According to r²SCAN, Mg$_2$SSe (I-42d, no. 122) has a C$_{33}$ of 69.74 GPa, a C$_{44}$ of 29.31 GPa, a polycrystalline Poisson's ratio ν (Hill average) of 0.342, an isotropic aggregate V$_P$ of 5.471 km/s, a v$_t$ (polycrystal) of 2.680 km/s and a θ$_D$ from the mean sound velocity of 309.4 K.
According to GGA-PBEsol, Ru$_4$CoAl$_5$ (P4/mmm, no. 123) has a C$_{33}$ of 340.4 GPa, a C$_{44}$ of 132.7 GPa, a polycrystalline Poisson's ratio ν (Hill average) of 0.274, an isotropic aggregate V$_P$ of 6.870 km/s, a v$_t$ (polycrystal) of 3.836 km/s and a θ$_D$ from the mean sound velocity of 543.0 K.
According to GGA-PBEsol, YPt$_3$P (P4mm, no. 99) has a C$_{33}$ of 331.8 GPa, a C$_{44}$ of 67.92 GPa, an orientationally averaged unscreened plasma frequency of 4.021 eV, an in-plane Drude plasma frequency of 3.927 eV, a Drude plasma frequency for light polarized along c of 4.203 eV and a ρ$_{0λ}$ averaged over transport directions of 16.40 10⁻¹⁶ Ω m².
According to GGA-PBEsol, Y6Mg2AlIn3 (I4mm) has a C$_{33}$ of 76.14 GPa, a C$_{44}$ of 56.21 GPa, a polycrystalline Poisson's ratio ν (Hill average) of 0.273, an isotropic aggregate V$_P$ of 4.368 km/s, a v$_t$ (polycrystal) of 2.443 km/s and a θ$_D$ from the mean sound velocity of 275.8 K.